When F_Te in AgMg2GaTe4 in No. 121 (growth conditions giving the lowest defect formation energy) is calculated with r²SCAN+rVV10 with HSE06 band edges (remark: further charges may be stable), the charge-state +1 formation energy (EF at the VB maximum) is 0.98 eV, the charge-state 0 formation energy (EF at the VB maximum) is 2.17 eV and the charge-state -1 formation energy (EF at the VB maximum) is 3.35 eV.

We ran r²SCAN with HSE06 band edges on In_Zn in ZnRhF5 in No. 15 (remark: further charges may be stable) and found that its free-to-bound emission linewidth at 300 K (hole capture in charge state 0) is 0.56 eV.

We ran r²SCAN on ScInO3 (0001) in No. 148 (In termination above 3 O, from the bulk band edges) and found that its VBM depth below vacuum is 6.40 eV.

We ran r²SCAN on CuAlTeSe (110) in No. 24 (CuAlTe2 termination above CuAlSe2, from the bulk band edges) and found that its VBM depth below vacuum is 5.21 eV.

We ran r²SCAN on delafossite YCuO2 (11-20) in No. 166 (YCuO2 termination above YCuO2) and found that its calculated surface band gap is 2.37 eV.

When a neutral Cl vacancy in LuNb6Cl18 in R-3 (site 18f at 0.03 0.25 0.94, Cl-rich) is calculated with r²SCAN+rVV10, the E_f (unrelaxed) is 3.76 eV.

We ran HSE06 on Au_Zn in wurtzite zinc(II) oxide in No. 186 and found that its zero-phonon line for hole capture in charge state -1 is 1.55 eV, its Franck–Condon relaxation energy on hole trapping by the -1 charge state is 0.65 eV, its avg. phonon energy (h⁺ capture at q = -1) is 47 meV, its classical barrier for nonradiative hole capture in charge state -1 is 0.31 eV, its luminescence peak if a centre of charge -1 captures a hole radiatively is 0.90 eV and its free-to-bound emission linewidth at 300 K (hole capture in charge state -1) is 0.48 eV.

When tetragonal strontium titanium oxide (001) in No. 140 (TiO2 termination above SrO, from the bulk band edges) is calculated with r²SCAN, the CBM depth below vacuum is 4.33 eV. Measurements on SrTiO3 (perovskite, Pm-3m) find an electron affinity of 4.1 eV.